First-principles data

| crystal | space group | case | functional | E_vac − E_CBM [eV] | experiment |
|---|---|---|---|---|---|
| wurtzite InN (11-20) | P6_3mc | thickness t = 5.4 Å | PBEsol | 4.90 | InN (P63mc): electron affinity 5.8 eV (approximate) |